DFT results

NiO, two-dimensional crystal, ΔL/L_0 = +1.6% along the in-plane direction orthogonal to a shortest lattice vector, other dimensions clamped by GGA-PBE -> DOS within ~0.2 eV of E_F 0.643 states/eV per atom, spin polarization near the Fermi level -46.44 %, highest spin moment of any atom 0.982 Bohr magnetons, energy relative to the unstrained structure 3.145 meV per atom, uniaxial stress (tension positive) 1.970 N/m
Au (Fm-3m), +4.5% biaxial strain in the (001) plane by GGA-PBEsol -> DOS within ~0.2 eV of E_F 0.297 states/eV per atom, average v_F 13.29 10⁵ m/s
ScGe (Cmcm), +1% (100) biaxial strain by GGA-PBEsol -> DOS within ~0.2 eV of E_F 0.514 states/eV per atom, average v_F 4.365 10⁵ m/s, energy relative to the unstrained structure 1.985 meV per atom, mean in-plane stress σ_∥ (positive = tensile) 1.837 GPa
fluorite-type IrO2 by GGA-PBE -> DOS within ~0.2 eV of E_F 0.459 states/eV per atom, average v_F 4.708 10⁵ m/s
Mo2P3F3 (Cmmm), pressure: 1.5 GPa by r2SCAN meta-GGA -> DOS within ~0.2 eV of E_F 0.385 states/eV per atom
RuNi2Ge (Fm-3m) by vdW-DF -> DOS within ~0.2 eV of E_F 1.430 states/eV per atom, average v_F 1.642 10⁵ m/s
CsCl-type PdIn by GGA-PBEsol -> DOS within ~0.2 eV of E_F 0.353 states/eV per atom, average v_F 10.31 10⁵ m/s, T_m 1235 K; vs experiment: melting point = 1558 K (CsCl type)
Ta2V2CN3 (P3m1) by optB88-vdW -> DOS within ~0.2 eV of E_F 0.412 states/eV per atom
Nb (Im-3m) by RPBE -> DOS within ~0.2 eV of E_F 1.574 states/eV per atom, average v_F 5.417 10⁵ m/s
TaPdGe (P4/nmm), fixed VPdGe cell by vdW-DF-cx -> DOS within ~0.2 eV of E_F 0.564 states/eV per atom
HfZrTi2Si4 (Pm), -1.5% uniaxial strain along [010] by GGA-PBEsol (remark: doubtful: the k-mesh, or the interpolation on it, may be too coarse) -> DOS within ~0.2 eV of E_F 0.311 states/eV per atom
TiMoCN (P3m1), -1% uniaxial strain along [1-100] by r2SCAN meta-GGA -> DOS within ~0.2 eV of E_F 0.343 states/eV per atom